formula	symmetry	theory	remark	result
LiAgSO4	I-4	DFT (PBEsol)	doubtful	harmonic mean of the directional hole effective masses 8.387 mₑ
CsYMgSe3	Cmcm	optB88-vdW	-	harmonic mean of the directional hole effective masses 0.755 mₑ
ZrRhAs	F-43m	SCAN	-	harmonic mean of the directional hole effective masses 0.337 mₑ
InGaSTe2	Cc	DFT (PBEsol)	-	harmonic mean of the directional hole effective masses 0.303 mₑ; Voigt–Reuss–Hill shear modulus 14.11 GPa; E_VRH 34.89 GPa; Γ-point frequency of the computational cell's topmost phonon branch 358.0 cm⁻¹; ΔH_mix relative to Ga2STe2 (Cc) and In2STe2 (Cc) 2.187 meV/atom; Poisson's ratio (Hill) 0.236
ordered Mg0.2Cd0.4Zn0.4S	R3m	DFT (r2SCAN)	-	harmonic mean of the directional hole effective masses 0.565 mₑ
NaICl2	P63/mmc	DFT (PBEsol)	-	harmonic mean of the directional hole effective masses 1.238 mₑ; elastic stiffness constant C11 16.27 GPa; elastic stiffness constant C12 7.84 GPa; elastic stiffness constant C13 13.89 GPa; elastic stiffness constant C33 56.51 GPa
B2NP	P3m1	LDA (VWN)	doubtful: the gap is so narrow that the bands may be inverted	harmonic mean of the directional hole effective masses 0.326 mₑ
SrLuAgS3	Cmcm	hybrid DFT (HSE06)	-	harmonic mean of the directional hole effective masses 0.584 mₑ; Γ-point frequency of the computational cell's topmost phonon branch 302.0 cm⁻¹
LiBSnO4	I-4	DFT (r2SCAN)	doubtful	harmonic mean of the directional hole effective masses 2.668 mₑ
YAlN2	C2/m	DFT-LDA	-	harmonic mean of the directional hole effective masses 0.948 mₑ; Voigt–Reuss–Hill shear modulus 62.22 GPa; E_VRH 162.3 GPa; Poisson's ratio (Hill) 0.304; longitudinal sound velocity vl (polycrystalline) 7.039 km/s
In2Ga4SbP5	Cm	AK13	-	harmonic mean of the directional hole effective masses 0.310 mₑ
Bi2STeI2	P3m1	rVV10	-	harmonic mean of the directional hole effective masses 0.787 mₑ; Voigt–Reuss–Hill shear modulus 11.41 GPa; E_VRH 29.61 GPa; elastic stiffness constant C11 48.28 GPa; elastic stiffness constant C12 21.00 GPa
Y3MoO6	R-3	DFT (r2SCAN)	doubtful	harmonic mean of the directional hole effective masses 4.630 mₑ
KCa2InCl6	R3	DFT (PBEsol)	doubtful	harmonic mean of the directional hole effective masses 2.910 mₑ
Cs2AuSb	Cmcm	DFT (r2SCAN)	-	harmonic mean of the directional hole effective masses 1.267 mₑ
NaH2SI	Pmma	DFT (PBEsol)	-	harmonic mean of the directional hole effective masses 0.849 mₑ; Voigt–Reuss–Hill shear modulus 4.85 GPa; E_VRH 12.91 GPa; Poisson's ratio (Hill) 0.331; longitudinal sound velocity vl (polycrystalline) 2.712 km/s